formula & space group & functional & result \\
\hline
Sc$_8$CP$_3$Te$_3$ & R$\bar{3}$m, #166 & DFT (r2SCAN) & permittivity at 633 nm (ε1) 7.1; permittivity at 633 nm (ε2) 6.3 \\
Ra$_2$SrNpO$_6$ & P2$_1$/c, #14 & r²SCAN+U & mean Bader basin volume (Ra) 27.9 Å³; mean Bader basin volume (Sr) 16.0 Å³; mean Bader basin volume (Np) 13.7 Å³; mean Bader basin volume (O) 15.5 Å³ \\